| crystal | symmetry | functional | result |
|---|---|---|---|
| As₂BaMg₂O₈ | R-3 | r2SCAN | electron density of states mass 0.45 m_e; effective density of conduction states at 300 K 7.7e+18 per cm³; distance to the next conduction band 1.66 eV; hole mass 3.2 m_e; hole density of states mass 5.1 m_e; effective density of valence states at 300 K 2.9e+20 per cm³ |
| C₂Cr₄GeSi | P-6m2 | r2SCAN | field gradient Vzz (Ge) -20.2 ×10²¹ V/m²; field gradient's asymmetry (Ge) 0.00; quadrupole coupling size (Ge) 95.6 MHz; highest NQR line (Ge) 15.9 MHz; field gradient Vzz (Si) -7.35 ×10²¹ V/m²; field gradient's asymmetry (Si) 0.00 |